DFT results

| Formula | Space group | System | Method | Magnetic moment [μB per atom] |
|---|---|---|---|---|
| TiTaO4 | P-421m | -2.25% biaxial strain in the (001) plane | HSE | 0.17 |
| FeSe | Cmme | +3% uniaxial strain along [010], other dimensions held | rev-vdW-DF2 | 0.00 |